Formula	Symmetry	System	measured	Theory	Remark	Calculated band gap Eg [eV]
CaBe2Ge2-type UCo2P2	-	-	-	HSE06 hybrid DFT	-	0.00
CaPbTl2Se2I2	#160	on the lattice of CaPbTl2Se2Br2	-	HSE06 hybrid DFT	-	1.40
Li5NBr2	#71	+1.5% biaxial strain in the (001) plane	-	DFT-LDA	-	1.99
La4CoBi2	#65	-	-	DFT-LDA	-	0.00
Ca2HfNb3Ir4	#21	-	-	HSEsol	-	0.00
HgPb2SnTe4	#10	-	-	vdW-DF-cx	-	0.00
C	R-3m	-0.5% uniaxial strain along [0001]	unstrained C (phase not stated): band gap 5.4 eV	HSE12s	-	0.00
ZrTiTa2N4	Pmm2	+2% biaxial strain in the (001) plane, other dimensions held	-	r2SCAN meta-GGA	-	0.00
Sr2Mn4Si3Ge	#38	at 8 GPa	-	optB86b-vdW	-	0.00
Fe3CoMnNi	#99	-1.6% biaxial strain in the (001) plane	-	DFT (PBEsol)	-	0.00
Li2SnBr6	P-31m	-	-	RS-DDH	-	3.47
ScTiNb2Si2	Ima2	-	-	HSE06 hybrid DFT	-	0.00
Pb3S4	#55	-	-	HSE06 hybrid DFT	-	0.47
C6H18SSi2	C2/c	at 2 GPa	-	r2SCAN+rVV10	-	5.57
carbon disulphide	#64	+4.5% biaxial strain in the (010) plane	-	HSE06+D3	-	4.33
CI2Se4	#33	-	-	rVV10	doubtful: it relaxed to a cell whose proportions differ from the given one's by over 8%	1.08
orthorhombic chromium monoboride	-	+3% shear strain between [001] and [010]	unstrained CrB (orthorhombic, Bf type, Cmcm): band gap 0 eV (metallic, no gap)	HSE12s	-	0.00
Hf2Zr2Se7Te	Pm	+0.75% uniaxial strain along [100]	-	r2SCAN+D3(BJ)	doubtful: the gap is so narrow that the bands may be crossed or inverted	0.14
Zn2In2S5	#160	-1.5% biaxial strain in the (11-20) plane	unstrained Zn2In2S5 (IIIa, R3m): band gap 2.5 eV (300 K, direct, E perpendicular to c, reflection)	r2SCAN-L	-	0.37
V3W4	#148	-	-	DFT (PBEsol)	-	0.00
TiAu2Ag6	#2	on the lattice of MnAu2Ag6	-	DFT (PBEsol)	-	0.00
trimanganese silicide	#223	spins alternating (111) planes	Mn3Si (Fm-3m): band gap 0 eV (metallic, no gap)	MS-B86bl	-	0.00
Cu2PbSnSeTe3	#40	-	-	PBEsol0	-	1.55
CoPtCu5	#160	-	-	HSE06 hybrid DFT	-	0.00
Pb4SSe2Te	#74	Imma order with 46% unlike pairs	-	r2SCAN meta-GGA	-	0.48
In4Al3P4As3	#160	at 1.5 GPa	-	HSE06 hybrid DFT	-	1.69
Pd2Ni	#139	spins alternating (110) planes	-	r2SCAN meta-GGA	-	0.00
Au2CuSn4	#12	at 0.5 GPa	-	DFT (PBEsol)	-	0.00
LaAlTa2O8	#3	-	-	HSE06 hybrid DFT	-	5.21
CaMgAg2Au3	#5	-	-	HSE12s	-	0.00
Ag2CuAu2	#107	-	-	vdW-DF-C09	-	0.00
Hf2Mo	#12	-	-	HSE12s	-	0.00